HSE06 on r²SCAN geometries predicts that an O vacancy (charge +1; the missing O was bonded to 2 In, 1 Ga and 1 Zn; nearest metals In at 1.9 Å, Zn at 2.2 Å, Ga at 2.3 Å, In at 2.8 Å and Zn at 3.7 Å) in amorphous In-Ga-Zn oxide (In:Ga:Zn = 2:1:3) (remark: not checked against measurements; a learned potential made the glass; this form is never the stable one in HSE06) has a standard deviation of the whole ESR pattern from In, Ga and H hyperfine splittings of 291.0 mT, a standard deviation of the whole ESR pattern from In, Ga and H hyperfine splittings (without the nucleus that adds most) of 16.9 mT and a participation ratio of the spin (as a share of a cell of about 160 atoms) of 0.047.
LAK on r²SCAN geometries predicts that an O vacancy (charge +1; the missing O was bonded to 1 In, 1 Ga and 2 Zn; nearest metals Ga at 1.6 Å, Zn at 1.8 Å, In at 2.6 Å, Zn at 2.8 Å and Ga at 3.4 Å) in amorphous In-Ga-Zn oxide (In:Ga:Zn = 1:3:2) (remark: not checked against measurements; a learned potential made the glass; this form is never the stable one in HSE06) has a standard deviation of the whole ESR pattern from In, Ga and H hyperfine splittings of 86.1 mT, a standard deviation of the whole ESR pattern from In, Ga and H hyperfine splittings (without the nucleus that adds most) of 5.2 mT and a participation ratio of the spin (as a share of a cell of about 170 atoms) of 0.037.
LAK on r²SCAN geometries gives interstitial H (charge 0; with a neutral H atom or a hole on O) in Ga₂O₃ in the amorphous state (remark: not checked against measurements; a learned potential made the glass; such forms are almost never the stable ones; some sites aren't minima in HSE06; some sites ionize in HSE06) a standard deviation of the whole ESR pattern from In, Ga and H hyperfine splittings (mean over 7 sites) of 20.7 mT, a standard deviation of the whole ESR pattern from In, Ga and H hyperfine splittings (lowest of 7 sites) of 16.5 mT, a standard deviation of the whole ESR pattern from In, Ga and H hyperfine splittings (highest of 7 sites) of 24.6 mT and a scatter (1σ) of the standard deviation of the whole ESR pattern from In, Ga and H hyperfine splittings (over 7 sites) of 3.5 mT.
r2SCAN predicts that an O vacancy (charge +1; the missing O was bonded to 3 Ga; nearest metals Ga at 1.8 Å, Ga at 2.3 Å, Ga at 2.7 Å, Ga at 2.9 Å and Ga at 3.0 Å) in amorphous indium gallium oxide with an atomic In:Ga ratio of 1:2 (remark: not checked against measurements; a learned potential made the glass; it may ionize in a larger cell; this form is never the stable one in HSE06) has a standard deviation of the whole ESR pattern from In, Ga and H hyperfine splittings of 130.2 mT, a standard deviation of the whole ESR pattern from In, Ga and H hyperfine splittings (without the nucleus that adds most) of 26.4 mT and a participation ratio of the spin (as a share of a cell of about 180 atoms) of 0.027.
r2SCAN gives an O vacancy (charge +1; the missing O was bonded to 2 In and 1 Ga; nearest metals Ga at 1.3 Å, In at 2.3 Å, In at 3.0 Å, Zn at 3.1 Å and Zn at 3.6 Å) in InGaZnO₄ quenched into the amorphous state at 270 K ps⁻¹ (remark: not checked against measurements; a learned potential made the glass; it may ionize in a larger cell; this form is never the stable one in HSE06) a standard deviation of the whole ESR pattern from In, Ga and H hyperfine splittings of 126.6 mT, a standard deviation of the whole ESR pattern from In, Ga and H hyperfine splittings (without the nucleus that adds most) of 49.3 mT and a participation ratio of the spin (as a share of a cell of about 170 atoms) of 0.033.
LAK on r²SCAN geometries gives interstitial H (charge 0; as H on metal; nearest metals Zn at 1.7 Å, Zn at 1.7 Å, Ga at 2.8 Å, Zn at 2.8 Å and Zn at 3.1 Å) in non-crystalline In–Ga–Zn oxide with [In]:[Ga]:[Zn] = 1:3:6 (remark: not checked against measurements; a learned potential made the glass; the structure isn't a minimum in HSE06; this form is never the stable one in HSE06) a standard deviation of the whole ESR pattern from In, Ga and H hyperfine splittings of 11.4 mT, a standard deviation of the whole ESR pattern from In, Ga and H hyperfine splittings (without the nucleus that adds most) of 2.0 mT and a participation ratio of the spin (as a share of a cell of about 150 atoms) of 0.067.
HSE06 on r²SCAN geometries predicts that an O vacancy holding one H (charge 0; as H on metal; the missing O was bonded to 3 Ga; nearest metals Ga at 1.5 Å, Ga at 2.0 Å, Ga at 2.7 Å, Zn at 2.8 Å and Zn at 3.4 Å) in amorphous gallium zinc oxide with an atomic Ga:Zn ratio of 2:1 (remark: not checked against measurements; a learned potential made the glass; this form is never the stable one in HSE06) has a standard deviation of the whole ESR pattern from In, Ga and H hyperfine splittings of 46.2 mT, a standard deviation of the whole ESR pattern from In, Ga and H hyperfine splittings (without the nucleus that adds most) of 3.8 mT and a participation ratio of the spin (as a share of a cell of about 170 atoms) of 0.037.
HSE06 on r²SCAN geometries predicts that an O vacancy (charge +1; the missing O was bonded to 1 In, 1 Ga and 1 Zn; nearest metals Zn at 1.7 Å, Ga at 1.9 Å, In at 2.7 Å, Zn at 3.3 Å and Zn at 3.3 Å) in non-crystalline In–Ga–Zn oxide with [In]:[Ga]:[Zn] = 5:1:6 (remark: not checked against measurements; a learned potential made the glass; it may ionize in a larger cell; this form is never the stable one in HSE06) has a standard deviation of the whole ESR pattern from In, Ga and H hyperfine splittings of 66.3 mT, a standard deviation of the whole ESR pattern from In, Ga and H hyperfine splittings (without the nucleus that adds most) of 15.4 mT and a participation ratio of the spin (as a share of a cell of about 160 atoms) of 0.044.
HSE06 on r²SCAN geometries gives an O vacancy (charge +1; the missing O was bonded to 1 Ga and 2 Zn; nearest metals Zn at 1.7 Å, Zn at 1.8 Å, Ga at 2.5 Å, Zn at 2.7 Å and Zn at 2.8 Å) in amorphous gallium zinc oxide with an atomic Ga:Zn ratio of 1:5 (remark: not checked against measurements; a learned potential made the glass; this form is never the stable one in HSE06) a standard deviation of the whole ESR pattern from In, Ga and H hyperfine splittings of 0.5 mT, a standard deviation of the whole ESR pattern from In, Ga and H hyperfine splittings (without the nucleus that adds most) of 0.3 mT and a participation ratio of the spin (as a share of a cell of about 150 atoms) of 0.049.
HSE06 on r²SCAN geometries predicts that an O vacancy (charge +1; the missing O was bonded to 2 In and 1 Ga; nearest metals Ga at 1.7 Å, In at 2.1 Å, In at 2.4 Å, Ga at 3.4 Å and Zn at 3.5 Å) in amorphous In-Ga-Zn oxide (In:Ga:Zn = 3:1:2) (remark: not checked against measurements; a learned potential made the glass; this form is never the stable one in HSE06) has a standard deviation of the whole ESR pattern from In, Ga and H hyperfine splittings of 118.7 mT, a standard deviation of the whole ESR pattern from In, Ga and H hyperfine splittings (without the nucleus that adds most) of 72.2 mT and a participation ratio of the spin (as a share of a cell of about 170 atoms) of 0.041.
r2SCAN gives an O vacancy (charge +1; the missing O was bonded to 3 Ga and 1 Zn; nearest metals Ga at 1.6 Å, Ga at 1.9 Å, Zn at 2.6 Å, Ga at 2.8 Å and Ga at 3.6 Å) in amorphous gallium zinc oxide with an atomic Ga:Zn ratio of 5:1 (remark: not checked against measurements; a learned potential made the glass; this form is never the stable one in HSE06) a standard deviation of the whole ESR pattern from In, Ga and H hyperfine splittings of 48.1 mT, a standard deviation of the whole ESR pattern from In, Ga and H hyperfine splittings (without the nucleus that adds most) of 26.9 mT and a participation ratio of the spin (as a share of a cell of about 170 atoms) of 0.044.
HSE06 on r²SCAN geometries gives an O vacancy holding one H (charge 0; as H on metal; the missing O was bonded to 2 Ga and 1 Zn; nearest metals Ga at 1.8 Å, Ga at 2.0 Å, Zn at 2.1 Å, Ga at 2.9 Å and Ga at 3.6 Å) in non-crystalline In–Ga–Zn oxide with [In]:[Ga]:[Zn] = 1:4:1 (remark: not checked against measurements; a learned potential made the glass; it may ionize in a larger cell; this form is never the stable one in HSE06) a standard deviation of the whole ESR pattern from In, Ga and H hyperfine splittings of 158.8 mT, a standard deviation of the whole ESR pattern from In, Ga and H hyperfine splittings (without the nucleus that adds most) of 16.9 mT and a participation ratio of the spin (as a share of a cell of about 170 atoms) of 0.021.
r2SCAN predicts that an O vacancy holding one H (charge 0; as H on metal; the missing O was bonded to 2 In and 2 Ga; nearest metals In at 1.7 Å, Zn at 1.8 Å, Ga at 2.2 Å, Ga at 3.2 Å and Ga at 3.6 Å) in non-crystalline In–Ga–Zn oxide with [In]:[Ga]:[Zn] = 2:3:1 (remark: not checked against measurements; a learned potential made the glass; it may ionize in a larger cell; this form is never the stable one in HSE06) has a standard deviation of the whole ESR pattern from In, Ga and H hyperfine splittings of 172.4 mT, a standard deviation of the whole ESR pattern from In, Ga and H hyperfine splittings (without the nucleus that adds most) of 30.9 mT and a participation ratio of the spin (as a share of a cell of about 170 atoms) of 0.055.
LAK on r²SCAN geometries predicts that interstitial H (charge 0; as a hydroxyl; nearest metals Ga at 2.1 Å, Ga at 2.4 Å, In at 2.7 Å, Ga at 2.7 Å and Ga at 3.3 Å) in amorphous In-Ga oxide (In:Ga = 1:5) (remark: not checked against measurements; a learned potential made the glass; this form is never the stable one in HSE06) has a standard deviation of the whole ESR pattern from In, Ga and H hyperfine splittings of 120.7 mT, a standard deviation of the whole ESR pattern from In, Ga and H hyperfine splittings (without the nucleus that adds most) of 9.3 mT and a participation ratio of the spin (as a share of a cell of about 180 atoms) of 0.025.
r2SCAN predicts that an O vacancy (charge +1; the missing O was bonded to 3 In and 1 Zn; nearest metals In at 2.1 Å, In at 2.3 Å, Zn at 2.6 Å, In at 2.7 Å and Zn at 2.9 Å) in non-crystalline In–Ga–Zn oxide with [In]:[Ga]:[Zn] = 3:1:1 (remark: not checked against measurements; a learned potential made the glass; it may ionize in a larger cell; this form is never the stable one in HSE06) has a standard deviation of the whole ESR pattern from In, Ga and H hyperfine splittings of 184.4 mT, a standard deviation of the whole ESR pattern from In, Ga and H hyperfine splittings (without the nucleus that adds most) of 116.8 mT and a participation ratio of the spin (as a share of a cell of about 170 atoms) of 0.170.
LAK on r²SCAN geometries predicts that an O vacancy (charge +1; the missing O was bonded to 1 In, 1 Ga and 2 Zn; nearest metals Ga at 1.9 Å, Zn at 1.9 Å, In at 2.1 Å, Zn at 2.4 Å and In at 3.3 Å) in non-crystalline In–Ga–Zn oxide with [In]:[Ga]:[Zn] = 1:1:2 (remark: not checked against measurements; a learned potential made the glass; it may ionize in a larger cell; this form is never the stable one in HSE06) has a standard deviation of the whole ESR pattern from In, Ga and H hyperfine splittings of 44.0 mT, a standard deviation of the whole ESR pattern from In, Ga and H hyperfine splittings (without the nucleus that adds most) of 14.6 mT and a participation ratio of the spin (as a share of a cell of about 160 atoms) of 0.064.